Calculated properties

Crystal	Space group	System	Functional	Remark	Result
RbKZnO2	I4mm	-	SevenNet-l3i5 (machine-learned potential)	-	average volume per atom 22.9 Å^3/atom
monoclinic C2Sr	C2/m	in the CaC2 lattice	HSEsol	-	calculated minimum direct energy gap 3.400 eV
tetragonal O4SnTi	I-4m2	-	r2SCAN+D3(BJ)-ATM	-	average volume per atom 12.5 Å^3/atom
monoclinic BrClSb2Se2	Cm	-	PET-OMat-S+D3(BJ) (machine-learned potential)	-	incompressibility 22 GPa
ZrTe2	P63mc	-	rVV10	-	average volume per atom 31.9 Å^3/atom
tetragonal O4PbW	I41/a	in the CaWO4 lattice	HSE06 hybrid DFT	-	average nearest-neighbor distance 1.890 Å; average Pb-site bond length (8 nearest neighbors) 2.493 Å
orthorhombic AgInSb2	Pmm2	-	HSE06 hybrid DFT	doubtful: it relaxed to a cell whose proportions differ from the given one's by over 8%; without LO-TO splitting	top zone-centre optical mode 95 cm⁻¹
trigonal Be2CdO4Zn	P3m1	-	MACE-MPA-0 (machine-learned potential)	-	elastic stiffness coefficient c44 31.29 GPa; Hill-averaged Poisson ratio 0.356; longitudinal wave speed cL in a polycrystal 6.160 km/s; isotropic aggregate VS 2.911 km/s; Debye characteristic temperature from elastic data 445.2 K
TiPdCoGa	F-43m	-	r2SCAN+SOC	-	net magnetization 0.47 Bohr magnetons per atom
rhombohedral HgSe2Zr	R-3m	-	r2SCAN meta-GGA	-	average volume per atom 28.5 Å^3/atom
rhombohedral BrCl2Cs	R-3m	-	HISS	-	Debye characteristic temperature from elastic data 126.0 K
Al3GaN2As2	Cmm2	-	PET-OMat-S (machine-learned potential)	-	lowest zone-center optical phonon frequency (negative if imaginary) 98.10 cm⁻¹
cubic Br6GeSr	Fm-3m	-	BEEF-vdW	-	enthalpy of formation -1.06 eV per atom
rhombohedral As2Ba4BrH	R-3m	+1.5% (0001) biaxial strain	SevenNet-0 (machine-learned potential)	without LO-TO splitting	top zone-centre optical mode 617 cm⁻¹
cubic AuCu4Sb	F-43m	-	GGA-PBEsol	without LO-TO splitting	top zone-centre optical mode 311 cm⁻¹
tetragonal Se5Tl2	I4/m	-	MS-PBEl	doubtful	conduction-band effective mass 0.39 m_0